DFT results

Compound, Space group, Case, Method, Remark, Result
bare RuAl(110), -, "O atom (bonded to Mo) of intact adsorbed MoO2Cl2, coverage 1.00 per nm²", RPBE ΔSCF on r2SCAN+rVV10 geometries, "its lab check passed, but had no case like this; partly dissociated, with a bond stretched by over 18%; at best metastable, as a reacted form is lower", O 1s XPS peak position on a Fermi-referenced binding-energy scale calibrated with one measured line 530.03 eV
clean (111) surface of copper, -, "reaction CH3S* → CH3* + S* at a full inhibitor layer of methanethiol (bound by MeSH → CH3S* + ½ H2; 6.1 per nm²), 1.48 nm² cell", transition-state theory on r2SCAN+rVV10, this method missed its lab check on layers' densities and losses; other bonds change too; the products may lie far above their lowest places, log10 of the backward rate constant (s⁻¹) at 250 °C 4.2
clean amorphous InGaZnO4 surface, -, "surface O atom (bonded to Ga and In, and to In of the adsorbate; 0.8 Å below the adsorbate-free surface's top heavy atom) beside reacted (3-dimethylaminopropyl)dimethylindium (split into C6H15InN (on O) and CH3 (on In)), coverage 0.86 per nm²", r2SCAN ΔSCF on r2SCAN+rVV10 geometries, "its lab check passed, but had no case like this; one small patch, and a learned potential made the glass; other products may be lower", "O 1s BE (vs. E_vac of the adsorbate-free surface, one-point calibration to experiment) 536.06 eV; EB(O 1s) − EB(substrate O 1s) 0.02 eV; O 1s initial-state shift vs. the substrate line -0.07 eV; O 1s core-level shift from the substrate line (final-state part only) 0.09 eV"
substitutional I at a site 2.1 Å below the Ru(0001) surface, -, -, rev-vdW-DF2, -, I height above the topmost atoms of the clean surface -2.00 Å; distance of I from the ideal lattice position 0.06 Å; nearest I–Ru separation 2.66 Å; Bader charge on I 0.19 e; largest host-lattice atomic displacement u_max 0.13 Å
isolated system of one neutral carbon atom and one neutral rhenium atom, -, "lowest electronic state found, relative to the separate atoms", scalar-relativistic LDA, not checked against measurements, V(r = 0.2 Å) 7124.1 eV; V(r = 0.25 Å) 4344.5 eV; V(r = 0.3 Å) 2831.5 eV; V(r = 0.35 Å) 1908.4 eV; V(r = 0.4 Å) 1318.3 eV; V(r = 0.45 Å) 934.4 eV
c-CH2CH2CH2CH2CH/Mo(321), -, -, RPBE//rev-vdW-DF2, the same calculation in rev-vdW-DF2 missed its lab check, energy of formation from CH4(g) and H2(g) 4.13 eV
"slab model of the orthorhombic Pca21 Hf0.5Zr0.5O2 (110) surface (free-standing, 8 cation layers)", -, "polar axis c, Hf and Zr in alternate planes, with 1 HF taken up on each face per 37 Å² cell", r2SCAN+rVV10, not checked against measurements; sensitive to the arrangement of H, "size of the vacuum-level shift from one face to the other 0.00 eV; ionization energy shift with respect to the bare film (referenced to the bulk band edge, average of both faces) 1.44 eV"
reaction NH* → H* + N* on N-terminated ε-TaN(10-11), -, -, r2SCAN+rVV10//rev-vdW-DF2, the same calculation in rev-vdW-DF2 missed its lab check, barrier height from the adsorbed reactant to the transition state 1.64 eV
"Si- and Ce-codoped o-ZrO2 (Pca2₁), Si at 6.25% and Ce at 6.25% of the cation sublattice", -, "stress-free, one quasi-random Zr28Si2Ce2O64 cell", DFT-PBEsol, not checked against measurements, calculated Eg (counting any defect levels) 2.0 eV
SiI* dissociation to I* and Si* on δ-Ni2Si(100) with Ni termination (indexed with b < a < c), -, -, harmonic transition-state theory on RPBE//rev-vdW-DF2, the surface itself rearranges, "log10(k_rev/s⁻¹) at 300 °C, per site at unit coverages 5.1"
TiN(001)/m-HfO2(010)/TiN(001) stack with an interstitial O, -, "4.1 Å from the electrode's outer plane at interface 1, in the monoclinic HfO2, 9.4×10¹³ per cm²", DFT-r2SCAN, one site in one model; includes another atom's leaving its site; includes a wider rearrangement of the stack; only its sign was checked against measurements, shift in electron barrier height (positive if the EWF increases) 0.70 eV
clean (110) surface of tungsten, -, "reaction C6H13S* + H2O → HexSH + OH* at a full inhibitor layer of hexanethiol (bound by HexSH → C6H13S* + ½ H2; 6.1 per nm²), 1.48 nm² cell, gas at 10 Pa", transition-state theory on rev-vdW-DF2//r2SCAN+rVV10, r2SCAN+rVV10 missed its lab check on layers' densities and losses; the reference surface relaxed to a lower form; with estimated vibrations, "Ea,des of the gaseous product at 250 °C (Arrhenius) 1.54 eV; decadic logarithm of the rate constant for release of the gaseous product from the surface in s⁻¹ at 250 °C 5.8"
amorphous SiO2 surface bearing 4.1 OH groups per nm², -, "reaction O-H* + Hf(NMe2)4 → O-Hf(NMe2)3* + HNMe2 (Hf(NMe2)4 = tetrakis(dimethylamido)hafnium) at a full inhibitor layer of butanoic acid (bound by nPrCOOH + OH* → C4H7O2* + H2O; 3.4 per nm²), 1.45 nm² cell", rev-vdW-DF2//r2SCAN+rVV10, not checked against measurements; one patch of a glass that a learned potential made; the slab has a lower form, ΔEr for forming the adsorbed products from the non-interacting reactants -0.22 eV; reaction energy between isolated reactants and isolated products -0.18 eV
a-InGaZnO (In:Ga:Zn = 1:3:6), -, "O atom (bonded to 2 Ga and 1 Zn; 3.40 Å from the defect) at an O vacancy holding one H (charge -1; as H on metal; the missing O was bonded to 1 Ga and 3 Zn; nearest metals Zn at 1.4 Å, Zn at 1.4 Å, Zn at 1.6 Å, Zn at 3.4 Å and Zn at 3.4 Å)", DFT-r2SCAN, "not checked against measurements; a learned potential made the glass; metals trap two of the electrons, and in HSE06 such forms are almost never as stable as charge +1; without the cell's charged background, about 0.2 eV higher per unit of positive charge; with the core hole its sign may differ", O 1s BE shift (initial state only) vs. mean O BE of the defect-free film -0.44 eV; initial-state O 1s core-level binding energy shift relative to the same atom in the defect-free structure -0.09 eV
gas-phase dissociative ionization e⁻ + IrCp(CO)(py) → IrCp(py) + CO⁺ + 2 e⁻, -, py: pyridine, r2SCAN-D4//ωB97X-D3(BJ), not checked against measurements, minimum energy thermochemically required for the reaction at 0 K 15.46 eV
CHF3 adsorbed on bare monoclinic HfO2(-111), -, "coverage 0.76 per nm², intact", RPBE-D3//r2SCAN+rVV10, not checked against measurements, "adsorption energy, defined as E(adsorbate/surface) − E(surface) − E(free adsorbate) -0.40 eV"
hexagonal Ni2CaSi, No. 194, "(0001) top surface, current in that plane and perpendicular to [11-20], single crystal with fully diffuse surfaces", r2SCAN + a Boltzmann size-effect model, not checked against measurements; its bulk resistivity comes from a calculation that missed its lab check, resistivity at 295 K for a film thickness of 5 nm 11.6 micro-ohm cm; resistivity at 295 K for a film thickness of 10 nm 10.2 micro-ohm cm; resistivity at 295 K for a film thickness of 20 nm 9.29 micro-ohm cm
B at the coincidence interface of Rh(111) with Ta-terminated WC-type TaN(0001), -, "one solute atom per 1.00 nm², matched at 16:13 surface cells, rotated by 13.9°, TaN strained by 1.5% and 1.5%", DFT-PBEsol, "not checked against measurements; an idealized interface, with no sites tried inside the TaN", "segregation energy at the most stable site, relative to an interstitial site in bulk Rh (negative = favorable segregation) -0.29 eV"
Zr-alloyed SrTiO3 perovskite with 1 Zr on the Ti sublattice per 4 formula units, -, "(110) film at -2% biaxial strain, space group P1", r2SCAN+rVV10, not checked against measurements; for one orientation of the dopants, average Sr bond length 2.697 Å; shortest Sr bond length 2.501 Å; ECN of Sr 10.3; max. Sr displacement from ideal site 0.10 Å; average Zr bond length 2.051 Å; shortest Zr bond length 2.030 Å
first intermediate in the aqueous cleavage of the Al-O bond of Al(OH)2(H2O)-OSi(OH)3 (a cluster model of a silicate of Al) by NH3, -, "3 further explicit waters, etchant at 1 mol/L, a path on which the metal first binds the new group; at this point: with the bond whole and a new group other than water on the metal", ωB97M-V/SMD//B3LYP-D4, -, WBI(Al–O_leaving) 0.60; IAO charge on the central Al atom 1.55 e; leaving O atom charge (IAO) -1.07 e; Al–N Wiberg index for the newly created bond 0.41
orthorhombic nickel monosilicide, No. 62, "free-standing [001] nanowire (d = 0.57 nm), 12 atoms per repeat, as Ni6Si6", DFT-r2SCAN, "partly reconstructed from the ideal cut; magnetic here, unlike the bulk, perhaps spuriously", "mean change in bond length after relaxation, relative to the as-cut structure -3.4 %; maximum transverse internuclear separation d_max in the wire 4.8 Å"
gallium nitride, -, "tungsten-for-gallium substitution (W_Ga), charge +3, no free-carrier scattering, 1e20 defects/cm³", r2SCAN + T-matrix and Boltzmann transport, this method missed its lab check on dopants that give free carriers; the defect's scattering is probably a little low, average rate of phonon scattering by defects at 1 THz from bond-stiffness changes alone 0.056 ns⁻¹; average rate of phonon scattering by defects at 1.5 THz from bond-stiffness changes alone 0.30 ns⁻¹; average rate of phonon scattering by defects at 2 THz from bond-stiffness changes alone 1.0 ns⁻¹; average rate of phonon scattering by defects at 3 THz from bond-stiffness changes alone 6.3 ns⁻¹; average rate of phonon scattering by defects at 4 THz from bond-stiffness changes alone 33 ns⁻¹; average rate of phonon scattering by defects at 6 THz from bond-stiffness changes alone 84 ns⁻¹
amorphous oxide of Ga and Zn in the atomic ratio 1:2, -, "Ga atom (bonded to 4 O; 2.81 Å from the defect) at interstitial H (charge -1; as H on metal; nearest metals Zn at 1.7 Å, Zn at 1.7 Å, Zn at 2.8 Å, Ga at 2.8 Å and Zn at 3.1 Å)", LAK on r2SCAN geometries, such values missed their lab check; a learned potential made the glass; usually not the lowest form at this charge, ⁷¹Ga quadrupole coupling C_Q (eQV_zz/h) 29.9 MHz
gas-phase reaction Sc(OMe)3 → Sc(OMe)2 + OMe, -, -, a collision-limit estimate on CCSD(T)//PBE0-D3(BJ), not checked against measurements, log10 of an upper bound on the high-pressure rate constant in s⁻¹ at 200 °C -35.9; log10 of an upper bound on the high-pressure rate constant in s⁻¹ at 300 °C -26.5; log10 of an upper bound on the high-pressure rate constant in s⁻¹ at 400 °C -19.8
gaseous ZrCl(OMe), -, name: chloro(methoxo)zirconium, r2SCAN-D4//ωB97X-D3(BJ), not checked against measurements, negative-ion vertical detachment energy 0.82 eV
α-alumina, No. 167, "gold in an interstitial position (Au_i), net spin 1 μB at charge +2 and 0 μB at charge +1", DFT-r2SCAN, the same atoms are lower as another defect; it has rearranged away from the named sites; this method missed its lab check, (2+/+) defect level above the top of the valence band 2.20 eV; (2+/+) defect level below the bottom of the conduction band 4.95 eV
fluorinated silica glass (SiOF) at 7 at.% F (simulated as Si36F8O68), -, "reaction Si-O + H2O → Si-OH + H-O of one molecule with one Si-O bond, at one 1.62 Å bond picked for a low transition state, with the attacked Si bonded to 1 F and 3 O, and the leaving O to 2 Si at an angle of 135° to the bond", PBE0-D3(BJ) on r2SCAN+rVV10 geometries, "barely checked against measurements; the glass is a bond-switching model; probably about 0.2 eV too low, to judge by coupled cluster on molecules", TS energy (relative to the isolated molecule and bare glass) 0.75 eV; energy barrier relative to the most stable pre-reaction complex at the bond 1.08 eV
gas-phase dissociation GaMeCl2 → GaMeCl + Cl, -, -, ωB97M-V//ωB97X-D3(BJ), not checked against measurements, BDE at 0 K 4.38 eV
amorphous In-Ga-Zn oxide (In:Ga:Zn = 1:3:2), -, "Ga atom (bonded to 4 O at 1.82 to 1.86 Å), defect-free, quenched sample 5", DFT-r2SCAN, such values missed their lab check; a learned potential made the glass, ⁷¹Ga quadrupole coupling C_Q (eQV_zz/h) 16.3 MHz; ηQ 0.69
orthorhombic Al2Ca3Ge2, No. 71, "r2SCAN structure, axes a < b < c", LAK, -, "ballistic-limit conductance per cross-sectional area, current crossing the (001) plane 0.0607 ×10¹⁵ S/m²; ballistic-limit conductance per cross-sectional area, current crossing the (100) plane 0.259 ×10¹⁵ S/m²; ballistic-limit conductance per cross-sectional area, current crossing the (010) plane 0.221 ×10¹⁵ S/m²; ballistic-limit conductance per cross-sectional area, current crossing the (110) plane 0.251 ×10¹⁵ S/m²; ballistic-limit conductance per cross-sectional area, current crossing the (101) plane 0.253 ×10¹⁵ S/m²; ballistic-limit conductance per cross-sectional area, current crossing the (011) plane 0.217 ×10¹⁵ S/m²"
a-InGaZnO (In:Ga:Zn = 2:1:2), -, O atom (of those within 4 Å) whose 1s level changes most at an O vacancy (charge +2), LAK ΔSCF on r2SCAN geometries, "not checked against measurements; a learned potential made the glass; without the cell's charged background, about 0.2 eV higher per unit of positive charge; some sites include a lasting rearrangement of the glass", "mean shift in O 1s core-electron binding energy (ΔCEBE) across 16 sites, measured from the oxygen average in the defect-free film 0.27 eV; O 1s BE shift vs. the defect-free film's O mean (lowest of 16 sites) -0.71 eV; Eb(O 1s, highest of 16 sites) − Eb(O 1s, defect-free film mean) 0.90 eV"
interstitial H in a non-crystalline In-Ga-Zn mixed oxide (In:Ga:Zn = 3:1:1 by moles of metal), -, 168-atom sample no. 5, HSE06 (relaxed in HSE06) + transition-state theory with r2SCAN prefactors, "a learned potential made the glass; the activation energy is too high, to judge by measurements", "common logarithm of the defect's diffusion coefficient in cm² s⁻¹, charge state +1, 100 °C -18.3; common logarithm of the defect's diffusion coefficient in cm² s⁻¹, charge state +1, 200 °C -14.5; common logarithm of the defect's diffusion coefficient in cm² s⁻¹, charge state +1, 300 °C -12.1; common logarithm of the defect's diffusion coefficient in cm² s⁻¹, charge state +1, 400 °C -10.4"